Computed values

## PbNi₂Sc₂ [Immm]
r²SCAN results
lowest optical phonon at the zone centre (negative if imaginary): 71.13 cm⁻¹